With HLE17, we obtain for a neutral Pt vacancy (site 1 of 3) in Yb3Pt4 (R-3) (28-atom cell) an average DOS within approximately ±0.4 eV of the Fermi level of 0.392 states/eV per atom.

Calculations on neutral antisite cobalt on the yttrium sublattice (Co_Y) in CoYGe (P4/nmm) (24-atom supercell) with HISS yield an average DOS within approximately ±0.4 eV of the Fermi level of 0.223 states/eV per atom, a spin polarisation in the vicinity of the Fermi level of -4.47 %, a total spin magnetic moment of the cell of 16.17 Bohr magnetons and a maximum local spin moment of 2.027 Bohr magnetons.

Calculations on antimony substituting for selenium (Sb_Se) (site 2 of 3) in W3TaS2Se6 (P-6m2) (doped with 4.17% antimony) with optB88-vdW yield an average DOS within approximately ±0.4 eV of the Fermi level of 0.309 states/eV per atom.

With GGA-PBEsol, we obtain for a neutral La vacancy in LaPtSb (P63mc) (24-atom cell) an average DOS within approximately ±0.4 eV of the Fermi level of 0.510 states/eV per atom.

Calculations on Ir3CoTa4Ge4 (R3m) with HSE (remark: doubtful: the average over energy may be far from the value at the Fermi level itself, and can even change the other way) yield an average DOS within approximately ±0.4 eV of the Fermi level of 0.308 states/eV per atom.

With LDA, we obtain for V6CrOs3Ru2 (Immm) an average DOS within approximately ±0.4 eV of the Fermi level of 1.119 states/eV per atom.

With r²SCAN, we obtain for ordered Ta0.25Nb0.75Rh3 (Im-3m) an average DOS within approximately ±0.4 eV of the Fermi level of 0.580 states/eV per atom and an alloy formation enthalpy from the Pm-3m parent compounds TaRh3 and NbRh3 of 0.509 meV atom⁻¹.

With HSE03, we obtain for Cd substituting for Au (11-fold site) in Au2Zn3Sn2 (P63/mmc) (1 in 12) an average DOS within approximately ±0.4 eV of the Fermi level of 0.302 states/eV per atom.

Calculations on ordered Mg2.5Zn0.5Ga (P63/mmc) with HISS yield an average DOS within approximately ±0.4 eV of the Fermi level of 0.224 states/eV per atom.

With r²SCAN, we obtain for Cu substituting for Mn in MnRh2Ga (Fm-3m) (1 in 8) an average DOS within approximately ±0.4 eV of the Fermi level of 0.556 states/eV per atom, a spin polarisation in the vicinity of the Fermi level of 49.46 %, a total spin magnetic moment of the cell of 31.82 Bohr magnetons and a maximum local spin moment of 3.877 Bohr magnetons.

Calculations on a neutral lutetium-site vacancy (V_Lu) in Ag4Lu (C2/m) (30-atom supercell) with r²SCAN+SOC yield an average DOS within approximately ±0.4 eV of the Fermi level of 0.336 states/eV per atom.

Calculations on neutral antisite silver on the chromium sublattice (Ag_Cr) in ZnAgCr4S8 (I-4m2) (28-atom supercell) with vdW-DF-C09 yield an average DOS within approximately ±0.4 eV of the Fermi level of 0.421 states/eV per atom, a spin polarisation in the vicinity of the Fermi level of 58.20 %, a total spin magnetic moment of the cell of 17.5 Bohr magnetons and a maximum local spin moment of 2.681 Bohr magnetons.

With GGA-PBEsol, we obtain for PtIrScMg (P4mm) an average DOS within approximately ±0.4 eV of the Fermi level of 0.258 states/eV per atom.

With r²SCAN+rVV10, we obtain for a neutral titanium-site vacancy (V_Ti) in MoWTi2Te8 (P-6m2) (48-atom supercell) an average DOS within approximately ±0.4 eV of the Fermi level of 0.278 states/eV per atom.

With r²SCAN-L, we obtain for RhTa8 (I4/mmm) an average DOS within approximately ±0.4 eV of the Fermi level of 0.928 states/eV per atom.

With r²SCAN, we obtain for lead substituting for gallium (Pb_Ga) (site 1 of 3) in Ga4Ni3RhY2 (C222) (1 in every 12 substituted) an average DOS within approximately ±0.4 eV of the Fermi level of 0.562 states/eV per atom.

Calculations on sulfur substituting for carbon (S_C) in V3C (Cmcm) (1 in every 6 substituted) with GGA-PBEsol yield an average DOS within approximately ±0.4 eV of the Fermi level of 0.568 states/eV per atom.

With HSEsol, we obtain for Ir8BaP4 (I4/m) an average DOS within approximately ±0.4 eV of the Fermi level of 0.293 states/eV per atom.

With LDA, we obtain for titanium substituting for iridium (Ti_Ir) in D019 Ir3W (1 in every 18 substituted) an average DOS within approximately ±0.4 eV of the Fermi level of 0.652 states/eV per atom.

Calculations on Te substituting for P in Ni5ZnP (P4/mmm) (1 in 4) with HSE yield an average DOS within approximately ±0.4 eV of the Fermi level of 0.476 states/eV per atom.

With OFR2, we obtain for a neutral palladium-site vacancy (V_Pd) (site 3 of 3) in Pd4La2As3P (P-4m2) (40-atom supercell) an average DOS within approximately ±0.4 eV of the Fermi level of 0.432 states/eV per atom.

With v2-sregTM, we obtain for Pb substituting for Ga in Sr6RhGa2 (P31m) (1 in 6) an average DOS within approximately ±0.4 eV of the Fermi level of 0.739 states/eV per atom.

With GGA-PBEsol, we obtain for sulfur substituting for selenium (S_Se) (5-fold site) in Y6CaSe8 (Fm-3m) (doped with 12.5% sulfur) an average DOS within approximately ±0.4 eV of the Fermi level of 0.265 states/eV per atom.

Calculations on Sc substituting for Pd (site 2 of 2) in TiAl3-type Pd3In (I4/mmm) (1 in 24) with HSE yield an average DOS within approximately ±0.4 eV of the Fermi level of 0.282 states/eV per atom.

Calculations on a neutral copper interstitial (Cu_i) in Zn9Cu2Ca (P6/mmm) (36-atom supercell) with LDA yield an average DOS within approximately ±0.4 eV of the Fermi level of 0.248 states/eV per atom.

Calculations on iron substituting for nickel (Fe_Ni) in NiPdK2H6 (P-3m1) (1 in every 6 substituted) with HSE yield an average DOS within approximately ±0.4 eV of the Fermi level of 0.033 states/eV per atom, a spin polarisation in the vicinity of the Fermi level of 13.25 %, a total spin magnetic moment of the cell of 2 Bohr magnetons and a maximum local spin moment of 2.119 Bohr magnetons.

Calculations on silver substituting for rhodium (Ag_Rh) in RhIrHfSc (F-43m) (1 in every 8 substituted) with SOGGA yield an average DOS within approximately ±0.4 eV of the Fermi level of 0.620 states/eV per atom.

With rev-vdW-DF2, we obtain for zirconium substituting for titanium (Zr_Ti) in ordered Hf0.5Ti0.5Ge2 (C2/m) (1 in every 6 substituted) an average DOS within approximately ±0.4 eV of the Fermi level of 0.585 states/eV per atom.

With LAK, we obtain for neutral antisite carbon on the silicon sublattice (C_Si) (site 2 of 6) in SnSi6C (P3m1) (32-atom supercell) (remark: doubtful: the k-mesh, or the interpolation on it, may be too coarse) an average DOS within approximately ±0.4 eV of the Fermi level of 0.132 states/eV per atom.

Calculations on a neutral iridium-site vacancy (V_Ir) in IrLa4Se2S (P2/m) (32-atom supercell) with r²SCAN yield an average DOS within approximately ±0.4 eV of the Fermi level of 0.679 states/eV per atom.

With optB88-vdW, we obtain for Zn2Au4ScMg (R-3m) an average DOS within approximately ±0.4 eV of the Fermi level of 0.353 states/eV per atom.

Calculations on Y substituting for Bi in rhombohedral Bi (R-3m) (1 in 32) with HSE (remark: doubtful) yield an average DOS within approximately ±0.4 eV of the Fermi level of 0.143 states/eV per atom.